DFT results

At the DFT (PBEsol) level, a Fe atom occupying a Co lattice site (FeCo) in rutile cobalt(II) fluoride (-1.6% biaxial strain in the (001) plane, 1/8 doping) shows a net spin moment of the cell of 25 μB and a largest spin moment on one atom of 3.497 μB.

According to r2SCAN meta-GGA, the (110) face of TiZrCN (#123) (t_film = 4.5 Å) has a mean distance to the nearest neighbour of 2.126 Å, a distance between the film's outermost nuclei of 2.248 Å and a shortest distance between two atoms of 2.030 Å.

At the revPBE+D3(BJ) level, the (11-20) face of Si2CGe (#160) (t_film = 10.0 Å) shows a density of states within about 0.2 eV of the Fermi level of 0.305 states/eV per atom.

At the DFT (PBEsol) level, the (11-20) face of ordered Ga0.75Al0.25N (#156) (t_film = 4.7 Å) shows an electron affinity of 4.13 eV.

At the DFT (PBEsol) level, TaWGeSi3 (#38) shows an energy of formation of -0.38 eV/atom.

At the HSE06@PBE level, the (100) face of ordered AlP0.4As0.6 (#44) (t_film = 4.0 Å) shows a calculated band gap of 2.77 eV.

According to DFT (PBE), the (110) face of CsCl-type MnV (t_film = 12.1 Å) (remark: doubtful: it includes the strain energy of another functional's geometry) has a surface energy of 3.13 J/m2.

According to MACE-MPA-0 (machine-learned potential), Al substituting for Zn in Mg4ZnO5 (R-3m) (1 in 4) has a substitution energy of -1.26 eV.